{"compound": "Cs2Hg3Te4", "space_group": "P42/mbc", "method": "HSE06", "theoretical electronic band gap [eV]": 1.99}
{"compound": "Li15Sr2Ga2", "space_group": "R-3m, #166", "method": "PBEsol", "formation energy per atom [eV atom⁻¹]": -0.07}
{"compound": "TlFeO2", "space_group": "I-42d, #122", "method": "r2SCAN+U", "average volume per atom [Å3/atom]": 16.6}
{"compound": "D019 Ti3Sn", "method": "r2SCAN", "formation energy per atom [eV atom⁻¹]": -0.32}